We ran DFT-r2SCAN on La6SiN4 (Cmcm) and found that its shear modulus is 43.1 GPa, its Young's modulus is 111 GPa, its Poisson's coefficient ν is 0.29, its density is 6.43 g cm⁻³, its bulk modulus (K) is 87.1 GPa and its elastic anisotropy index Aᵁ is 0.06.